First-principles data

r2SCAN gives CoFe3PtNi3 (Cm) a net spin moment of 1.6 μB per atom.
HSE06 predicts that the (100) surface of strontium cobalt platinum oxide (Sr2CoPtO6) (I4/m, tetragonal) (5.2 Å film) has a net spin moment of 0.3 μB per atom.
HSE06 predicts that praseodymium cobalt boride (PrCo2B2) (I4/mmm, tetragonal) has a net spin moment of 0.4 μB per atom. Measurements on PrCo2B2 (I4/mmm) find a saturation moment per atom of 0.334 μB.
AM05 predicts that the (11-20) surface of CoNiCu4 (P3m1) (3.7 Å film) has a net spin moment of 0.4 μB per atom.
r2SCAN+rVV10 predicts that the (001) surface of intermetallic Fe4Pt3Pd2 (C2/m, monoclinic) (7.7 Å film) has a net spin moment of 1.7 μB per atom.
PBEsol predicts that the (0001) surface of intermetallic FeCu2Al4 (R-3m, rhombohedral) (13.2 Å film) has a net spin moment of 0.1 μB per atom.
r2SCAN predicts that the (110) surface of intermetallic TaCoAl2 (P4/mmm, tetragonal) (12.0 Å film) has a net spin moment of 0.2 μB per atom.
SOGGA predicts that FeRh4Si2 (R-3m) has a net spin moment of 0.6 μB per atom.
r2SCAN gives the (100) surface of gadolinium platinum silicide (GdPt2Si2) (P4/nmm, tetragonal) (8.3 Å film) a net spin moment of 1.4 μB per atom.
r2SCANh gives SnCoCu4SiS7 (P1, triclinic) (remark: not the ground state) a net spin moment of 0.2 μB per atom.
PBEsol gives intermetallic Ir2CoZn (P4mm, tetragonal) a net spin moment of 0.3 μB per atom.
PBEsol gives zirconium tantalum titanium oxide (Zr2TaTiO8) (C222, orthorhombic) a net spin moment of 0.0 μB per atom.
HSE06 predicts that CoZnAg2TeO6 (C2, monoclinic) has a net spin moment of 0.3 μB per atom.
PBEsol gives intermetallic Mo2Co3Pt4 (C2/m, monoclinic) a net spin moment of 0.3 μB per atom.
PBEsol gives Ni5Ag3 (Fmmm) a net spin moment of 0.3 μB per atom.
PBEsol gives the (11-20) surface of hexagonal uranium disilicide (6.0 Å film) a net spin moment of 0.7 μB per atom.